First-principles data

Q: What does r2SCAN meta-GGA give for F at the Σ11 (332) symmetric tilt boundary about [1-10] in fcc Cu (substituted for Cu, areal solute concentration 0.83 atoms/nm²)?
A: The minimum F-Cu distance is 2.11 Å, the net atomic charge of the F solute from Bader analysis is -0.76 e and the increase in normal expansion over the pure, solute-free grain boundary is -0.01 Å.